| Compound | Symmetry | System | Theory | low-frequency dielectric constant used as input to AMSET | Effective polar-mode energy E$_{po}$ [meV] |
|---|---|---|---|---|---|
| Ba$_2$YMgSb$_3$ (barium yttrium magnesium antimonide) | P6$_3$/mmc | temperature: 600, bands: hse06, carriers: electrons, doping: 19 | phonons at Γ and the response to a field (r2SCAN) | 33.3 | 16 |
| Cu$_3$TaTe$_4$ (copper tantalum telluride) | Fmm2 | - | phonons at Γ and the response to a field (r2SCAN) | 10.1 | 18 |
| SbAsTe$_3$ | R3m | temperature: 600, bands: hse06, carriers: holes, doping: 19 | phonons at Γ and the response to a field (r2SCAN+rVV10) | 404.2 | 18 |
| LaOSe | I4$_1$/acd | temperature: 900, bands: hse06, carriers: electrons, doping: 19 | phonons at Γ and the response to a field (r2SCAN) | 17.3 | 38 |
| CdSb$_2$ (cadmium antimonide) | I4$_1$22 | temperature: 600, bands: hse06, carriers: holes, doping: 19 | phonons at Γ and the response to a field (r2SCAN+rVV10) | 26.7 | 9 |
| intermetallic BaCaSn | Pnma | temperature: 600, bands: hse06, carriers: electrons, doping: 19 | phonons at Γ and the response to a field (r2SCAN) | 26.0 | 15 |
| YRhTe (yttrium rhodium telluride) | F$\bar{4}$3m | temperature: 600, bands: hse06, carriers: holes, doping: 19 | phonons at Γ and the response to a field (r2SCAN+rVV10) | 18.7 | 23 |
| ZnSb$_2$ (zinc antimonide) | P4$_1$2$_1$2 | temperature: 600, bands: hse06, carriers: electrons, doping: 19 | phonons at Γ and the response to a field (r2SCAN) | 13.6 | 20 |
| PtRh$_3$Y$_3$LaSbTe$_3$ | Amm2 | temperature: 600, bands: hse06, carriers: holes, doping: 19 | phonons at Γ and the response to a field (r2SCAN) | 20.8 | 20 |
| Sn$_2$PbGeTe$_4$ | Cm | - | phonons at Γ and the response to a field (r2SCAN+rVV10) | 136.7 | 15 |
| AgZn$_2$AlTe$_4$ (silver zinc aluminum telluride) | I$\bar{4}$2m | - | phonons at Γ and the response to a field (r2SCAN+rVV10) | 10.1 | 26 |
| HgZn$_2$Sb$_3$ (mercury zinc antimonide) | P2$_1$/c | - | phonons at Γ and the response to a field (r2SCAN) | 30.2 | 10 |
| cinnabar-type HgSe | - | temperature: 600, bands: hse06, carriers: electrons, doping: 19 | phonons at Γ and the response to a field (r2SCAN+rVV10) | 23.0 | 12 |
| K2PbUO6 | Fm-3m | temperature: 900, bands: hse06, carriers: electrons, doping: 19 | phonons at Γ and the response to a field (r2SCAN) | 16.3 | 57 |
| NaMoO$_2$ (sodium molybdenum oxide) | P$\bar{1}$ | temperature: 900, bands: hse06, carriers: electrons, doping: 19 | phonons at Γ and the response to a field (r2SCAN) | 12.6 | 57 |
| ordered GeSiBr$_{0.5}$Cl$_{0.5}$ | P$\bar{3}$m1 | temperature: 300, bands: hse06, carriers: electrons, doping: 19 | phonons at Γ and the response to a field (r2SCAN+rVV10) | 8.4 | 11 |